Simulation summary

At the HSE12s level, a (110)-oriented surface of orthorhombic MgCdTe2 (Pmc21) (4.0 Å thick) shows a calculated min. direct gap of 3.134 eV.
According to GGA-PBEsol, CaRhSi (P4/nmm) has a mean atomic volume of 19 Å^3/atom.
According to r2SCANh, Zn2ZrTiSn2O10 (Cm) has a calculated E_gap of 4.1 eV.
At the PET-MAD-S 1.6 (machine-learned potential) level, a neutral missing Ge atom (v(Ge)) in rhombohedral Pd4Ga3Ge (R3) (32-atom simulation cell, with respect to the elemental phases) shows a formation energy of 0.5 eV.
According to HSE06, a (110)-oriented surface of tetragonal CoSn4 (I41/acd) (6.5 Å thick) has a calculated E_gap of 0.0 eV.
According to LDA, orthorhombic Sr4CrMoO8 (Cmmm) has a net magnetization of 0.1 μB per atom.
According to r²SCAN, Sr2CuO2F2 (Fmmm) has a unit-cell edge length a of 5.588 Å, a unit cell dimension b of 5.595 Å, a unit-cell edge length c of 12.82 Å, a density of 5.115 g/cm^3, an average nearest-neighbour interatomic distance of 2.260 Å and a mean Sr–neighbor distance (8 nearest neighbors) of 2.547 Å.
At the PBE0 level, tetragonal AgCd2TlS4 (I-42m) shows a calculated E_gap of 1.8 eV.
At the r2SCAN+SOC level, substitutional Sn on the Al site (Sn(Al)) (site 2 of 3) in orthorhombic Sr2AuAg3Al4 (C222) (1 out of 12) shows a N(E) within ~0.4 eV of EF of 0.427 states/eV per atom.
At the HISS level, the (001) surface of Al5Se8 (F-43m) (5.2 Å film) (remark: doubtful: it includes the strain energy of another functional's geometry) shows a surface energy per unit area of 0.1 J m⁻².
At the r2SCAN+rVV10 level, a neutral Ir-on-As antisite defect (Ir(As)) in cubic IrAsTe (P213) (48-atom simulation cell, with respect to the elemental phases) (remark: doubtful: it includes the strain energy of another functional's geometry) shows a formation energy of 2.9 eV.
According to LDA, TiSnTaS6 (Cm) (remark: doubtful: it includes the strain energy of another functional's geometry) has a ΔHf of -1.0 eV atom⁻¹.
According to HSE06, Pd8Zn2As (Immm) (remark: doubtful: it includes the strain energy of another functional's geometry) has a ΔHf of -0.5 eV atom⁻¹.
According to r²SCAN, monoclinic AgPd3Zn2Si4 (C2) has a mean atomic volume of 16 Å^3/atom.
According to r²SCAN, a (11-20)-oriented surface of hexagonal RbY2TlS4 (P-6m2) (10.0 Å thick) has a surface energy per unit area of 0.7 J m⁻².
According to PET-OMat-S (machine-learned potential), Ca2VO4 (Pbam) (remark: without LO-TO splitting) has a top zone-centre optical mode of 682 cm^-1.
According to GGA-PBEsol, substitutional Sb on the Si site (Sb(Si)) in tetragonal NpPd2Si2 (I4/mmm) (1 out of 10) (remark: not the ground state) has a substitutional energy of 0.9 eV.
At the PET-OMAD-S+D3(BJ) (machine-learned potential) level, a 2D sheet of monoclinic Hf4ZrSe10 (C2/m) (1 layer thick) shows a ΔHf of -1.1 eV atom⁻¹.
According to r²SCAN, a neutral missing Mo atom (Va(Mo)) in trigonal TiV2MoN4 (P3m1) (simulation box of 32 atoms) has a N(E) within ~0.4 eV of EF of 0.471 states/eV per atom.
Measurements on ZnO (P63mc) find a Young's modulus of 125 GPa (polycrystal, 298 K). Measurements on ZnO (hexagonal, P63mc) find a shear modulus of 45 GPa (polycrystal, 293 K). At the vdW-DF-C09 level, rock-salt ZnO (Fm-3m) (remark: doubtful: the differences between the cells may be largely numerical noise or rounding) shows a Hill shear modulus of 60.93 GPa, a Hill Young's modulus EH of 162.6 GPa, an elastic tensor component C11 of 266.4 GPa, an elastic tensor component C12 of 112.4 GPa and an elastic tensor component C44 of 52.07 GPa.
According to r²SCAN, a neutral missing Rh atom (v(Rh)) (site 1 of 3) in rhombohedral SrLa2Rh9 (R-3m) (36-atom simulation cell, with respect to the elemental phases) has a formation energy of 1.6 eV.
According to r²SCAN, a (10-10)-oriented surface of hexagonal Sc3CoIn (P63/mmc) (17.7 Å thick) has a surface energy per unit area of 1.0 J m⁻².
According to HSE03, tetragonal Sr4In2N (I41/amd) has a N(E) within ~0.4 eV of EF of 0.376 states/eV per atom.
According to ωB97X, monoclinic K2SnZrSe4 (P2/m) (remark: doubtful) has a calculated widest DOS gap near the Fermi level EF of 4.721 eV and a calculated energy gap between occupied and unoccupied states of 4.721 eV.
According to r²SCAN, a (010)-oriented surface of tetragonal Cs2AgCl7 (I4/mmm) (15.1 Å thick) has a calculated E_gap of 1.0 eV.
According to MGGAC, the (101) surface of Pd2Ge (I4/mmm) (13.3 Å film) has a N(E) within ~0.2 eV of EF of 0.286 states/eV per atom.
According to r2SCAN+rVV10, a neutral H interstitial in Rb2MnF5 (P4/mmm) (32-atom cell) has a calculated widest DOS gap near the Fermi level EF of 1.268 eV and a calculated energy gap between occupied and unoccupied states of 0.000 eV.
At the HSE06 level, a neutral Ge vacancy (site 2 of 2) in LuGe2TaO8 (I-4) (24-atom cell) shows a calculated widest DOS gap near the Fermi level EF of 2.374 eV, a calculated energy gap between occupied and unoccupied states of 2.374 eV, a cell spin magnetic moment of 4 μ_B and a largest local magnetic moment (spin contribution) of 0.818 μ_B.
According to SG4, tetragonal Sr2CaCu2 (P4/mbm) has a N(E) within ~0.4 eV of EF of 0.647 states/eV per atom.
According to rev-vdW-DF2, the (100) surface of YNbSn (P4/nmm) (8.3 Å film) (remark: doubtful: it includes the strain energy of another functional's geometry) has a surface energy per unit area of 1.5 J m⁻².
At the r2SCAN+SOC level, a neutral B interstitial in IrPdGe2 (Pmn21) (32-atom cell, from the pure elements) (remark: doubtful: it includes the strain energy of another functional's geometry) shows a formation energy of 2.0 eV.
At the optB88-vdW level, W substituting for Ir in Nb3Ir (Pm-3n) (1 in 8) shows a N(E) within ~0.4 eV of EF of 0.800 states/eV per atom.